Calculated properties

The (110) surface plane of zinc-blende mercury(II) sulfide (22.9 Å thick layer) was studied in PBEsol+D3(BJ), where its ionization potential equals 5.5 eV. In experiments on HgS (phase not stated), the ionisation energy is 5.9 eV (photoelectric threshold). The (110) surface plane of zinc-blende boron monophosphide (20.8 Å thick layer) was studied in DFT (PBEsol), where its ionization potential equals 5.5 eV. The (11-20) surface of Ga2AsSb (P3m1) (4.2 Å film) was studied in DFT (PBE), where its ionization potential equals 5.2 eV. Within DFT (r2SCAN), the (010) surface plane of ScInN2 (scandium indium nitride) (C2/m) (6.5 Å thick layer) is found to have an ionization potential of 4.5 eV.